First-principles data

A carbon–vacancy defect pair (C_i–V_Ti) in titanium monosilicide (space group Pnma) was studied in DFT-PBEsol (remark: not checked against measurements; only metastable, as the same atoms are lower as a pair), where its ΔE_f relative to the most stable C site (Ti-rich limit set by E_f = 0 for a native defect) equals 5.29 eV, its ΔE_f relative to the most stable C site (Si-rich limit set by E_f = 0 for a native defect) equals 0.21 eV and its formation energy relative to the most stable C site, at the midpoint of the chemical potential range equals 1.96 eV.
A carbon–vacancy defect pair (C_i–V_Zr) in zirconium trialuminide (space group Pm-3m) was studied in DFT-r2SCAN (remark: not checked against measurements), where its ΔE_f relative to the most stable C site (Al-rich limit set by E_f = 0 for a native defect) equals 0.02 eV, its ΔE_f relative to the most stable C site (Zr-rich limit set by E_f = 0 for a native defect) equals 1.38 eV and its formation energy relative to the most stable C site, at the midpoint of the chemical potential range equals 0.70 eV.
Within RPBE, interstitial C next to a vacancy of Sc in Al2Sc (space group Fd-3m) (remark: not checked against measurements; a host atom left its site as it relaxed; only metastable, as the same atoms are lower as a pair) is found to have a ΔE_f relative to the most stable C site (Al-rich limit set by E_f = 0 for a native defect) of 0.92 eV, a ΔE_f relative to the most stable C site (Sc-rich limit set by E_f = 0 for a native defect) of 2.77 eV and a formation energy relative to the most stable C site, at the midpoint of the chemical potential range of 1.85 eV.